Calculated properties

The etch step (*O)2SiF2 + HF(g) + H2O(g) → (*O)SiF3 + *OH + H2O(g) (HF breaking the Si-O back bond, with H2O as the proton's relay; once the site has reacted with 1 HF) on amorphous SiO2 with a surface concentration of 1.4 free –OH sites/nm² (1.45 nm² slab cell, reaction at the Si with starting bonds of 1.58 and 1.58 Å to F and 1.59 and 1.61 Å to O, of which the 1.61 Å one is cleaved) was studied in r²SCAN+rVV10 (remark: one patch of a glass that a learned potential made; one site of one small amorphous model; other bonds change too; the surface is metastable, as it has a lower form), where its highest occupied level of the slab (after the step, with any gaseous product gone, relative to vacuum) equals -7.56 eV, its lowest unoccupied level of the slab (after the step, with any gaseous product gone, relative to vacuum) equals -1.87 eV and its change in the cell's outward dipole (after the step, with any gaseous product gone, from the surface before the step) equals 0.17 e Å.